r²SCAN-D4//ωB97X-D3(BJ) run on dissociative electron ionisation of an isolated SbCl5 molecule into SbCl4⁺, atomic chlorine and 2 outgoing electrons (remark: not checked against measurements) finished: thermochemical threshold energy at 0 K = 10.68 eV
one-shot HSE06 on r²SCAN+rVV10 orbitals and geometries run on a free-standing (111) film of 8 cation layers cut from polar orthorhombic (Pca21) Hf0.5Zr0.5O2, polar axis c, Hf and Zr in alternate planes, with 4 H2O taken up on each face and 1 × (H⁺ taken off on the positive face and H⁺ added on the negative face) per 45 Å² cell (remark: not checked against measurements) finished: surface energy (mean of both faces, relative to the crystal and free H2O at 0 K) = -0.17 J/m², energy relative to the bulk monoclinic (P21/c) phase and free H2O at 0 K = 36.5 meV per cation, energy of the crystal that it was cut from relative to the bulk monoclinic (P21/c) phase = 66.1 meV per cation, energy change from the bare film (per cell, taking up H2O, negative if favorable) = -8.732 eV
optB88-vdW//rev-vdW-DF2 run on reaction 6 Al(CH3CH(CH2)CH3)3(g) + Ru(chd)(CO)3(g) → RuAl6(s) + C6H6(g) + 9 CH3CH(CH3)CH3(g) + 9 CH3C(CH2)CH3(g) + 3 CO(g) + H2(g), chd: 1,3-cyclohexadiene (remark: this method missed its lab check, putting depositions too far uphill) finished: electronic reaction energy = 1.19 eV, reaction free energy with each gas at 1 bar (200 °C) = -10.89 eV, reaction free energy with each gas at 1 bar (300 °C) = -13.22 eV, reaction free energy with each gas at 1 bar (400 °C) = -15.51 eV
r²SCAN-D4//ωB97X-D3(BJ) run on the reactant complex of the gas-phase ligand exchange Ir(acac)(CO)2 + AlCl3 → IrCl(CO)2 + Al(acac)Cl2, singlet; acac: acetylacetonate (remark: not checked against measurements) finished: enthalpy at 298 K relative to the separated reactants = -98.7 kJ/mol
harmonic transition-state theory on optB88-vdW//rev-vdW-DF2 run on the reaction cyclo[C(CHCH3)CHCHCHCH]* → cyclo[C(CHCH2)CHCHCHCH]* + H* on Mo(110) (remark: the same calculation in rev-vdW-DF2 missed its lab check on barriers) finished: log10 of the forward rate constant in s⁻¹ (200 °C) = 9.8, log10 of the forward rate constant in s⁻¹ (300 °C) = 10.3, log10 of the forward rate constant in s⁻¹ (400 °C) = 10.7, log10 of the backward rate constant in s⁻¹ (300 °C, per site at unit coverages) = 3.5, log10 of the reaction probability per collision from the gas (300 °C) = 0.0
DD-RSH-CAM run on zinc-blende GeSi in F-43m, Br on Ge's site (remark: a charge may not be stable; a lower state may be missing) finished: transition level above valence band (+2/+1) = 0.08 eV, transition level below conduction band (+2/+1) = 0.92 eV
ωB97M-V/SMD//B3LYP-D4 with no outer waters run on monocation [Zn(C3H5O3)(H2O)5]⁺ in water solution, octahedral, singlet, ligand bound by 1 carboxyl O, protonated at alcohol O; ligand, in any protonation state: L-lactate finished: Wiberg bond order from Zn to the ligand's carboxyl O = 0.14, lowest Wiberg bond order from Zn to water = 0.10, highest Wiberg bond order from Zn to water = 0.12
r²SCAN+rVV10 run on P42/nmc tetragonal HfO2, Nd on 6.25% of cation sites, compensating O vacancies on 1.56% of O sites, stress-free, one quasi-random Hf30Nd2O63 cell (remark: the tetragonal cell is distorted, and is tetragonal only on average) finished: mean Born effective charge of Nd = 4.12 e, mean Born effective charge of Hf = 5.23 e, mean Born effective charge of O = -2.62 e
HSE06//r²SCAN+rVV10 run on fluorinated wurtzite ZnO(0001), with 5.6 bridging F per nm², after adsorbing 1.8 HF per nm², 1.08 nm² cell (remark: a rebuilt layer, which a real surface needn't reach; the polar slab has an unscreened field) finished: shift of the vacuum level from the unmodified surface (against the potential deep in the slab) = -0.41 eV
transition-state theory on rev-vdW-DF2//r²SCAN+rVV10 run on (101) surface of α-cristobalite SiO2 with a single-silanol density of 4.9 nm⁻², etch step (*O)3SnF + HCl(g) → (*O)2SnClF···*OH (HCl adding across the Sn-O back bond; Sn in place of the reacting Si atom), 1.63 nm² cell (remark: r2SCAN+rVV10 missed its lab check on barriers) finished: log10 of the rate of crossing the barrier in s⁻¹ (from the gas at 1 Torr, per free site, 250 °C) = 4.6, log10 of the rate of crossing the barrier in s⁻¹ (from the gas at 1 Torr, per free site, 600 °C) = 3.8, log10 of the rate constant of crossing the barrier in s⁻¹ (from the adsorbed state, 25 °C) = 8.7, log10 of the rate constant of crossing the barrier in s⁻¹ (from the adsorbed state, 250 °C) = 10.2, log10 of the rate constant of crossing the barrier in s⁻¹ (from the adsorbed state, 600 °C) = 11.0
rev-vdW-DF2 run on saddle-point configuration for an inward C hop at the Ir(111) surface, 1.7 C atoms/nm², between its most stable site on the surface and that up to 2.15 Å deep finished: largest displacement of a host atom = 1.06 Å, strain energy of the host lattice = 2.35 eV
PBEsol on rescaled r²SCAN geometries run on C1 Si1 in F-43m, #216, decohesion between adjacent (111) planes, cut between atomic planes 1.89 Å apart, with Si outermost on one side and C on the other (remark: not checked against measurements; may depend on the slab's thickness) finished: relaxed work of separation (both faces together, in the 1×1 cell) = 7.34 J/m², rigid work of separation (both faces together, unrelaxed) = 7.86 J/m²
optB88-vdW//rev-vdW-DF2 run on adsorbed Ir atoms on the Si-terminated IrSi(011) facet (b < a < c setting), 1.57 nm² cell (remark: not checked against measurements; the surface itself rearranges; lies above a mixture of thinner and denser layers in rev-vdW-DF2; may be far too high, as forms that rebuild the surface were set aside) finished: mean formation energy per adsorbate (10.2 per nm², against Ir(s)) = 0.75 eV, mean formation energy per adsorbate (12.7 per nm², against Ir(s)) = 0.65 eV
DFT-r2SCAN run on amorphous In-Zn oxide (In:Zn = 1:1), O atom (bonded to 3 In and 1 Zn; 3.31 Å from the defect) at an O vacancy holding one H (charge +1; as H on metal; the missing O was bonded to 4 In; nearest metals In at 2.1 Å, In at 2.2 Å, In at 2.8 Å, Zn at 3.2 Å and In at 3.2 Å) (remark: not checked against measurements; a learned potential made the glass; includes a lasting rearrangement of the glass; without the cell's charged background, about 0.2 eV higher per unit of positive charge; with the core hole its sign may differ) finished: initial-state O 1s binding-energy shift (relative to its element's mean in the defect-free film) = 0.21 eV, initial-state O 1s binding-energy shift (relative to the same atom without the defect) = -0.04 eV
rev-vdW-DF2//r²SCAN+rVV10 run on rearranged surface-fluorinated rutile TiO2(110) slab (terminal F_t and bridging F_br) with HF adsorbed at an areal density of 3.5 nm⁻², removal of one surface atom as TiF4(g), 1.15 nm² cell (remark: not checked against measurements; a rebuilt layer, which a real surface needn't reach; an upper bound; sensitive to the slab's thickness) finished: removal energy (at the easiest site found, with any ligands taken from the surface) = 1.09 eV
DFT-PBEsol run on Ta3Be2 in P4/mbm, r2SCAN structure finished: ballistic conductance per area (across the (001) plane) = 0.941 ×10¹⁵ S/m², ballistic conductance per area (across the (100) plane) = 0.718 ×10¹⁵ S/m², ballistic conductance per area (across the (110) plane) = 0.671 ×10¹⁵ S/m², ballistic conductance per area (across the (101) plane) = 0.916 ×10¹⁵ S/m², ballistic conductance per area (across the (111) plane) = 0.882 ×10¹⁵ S/m²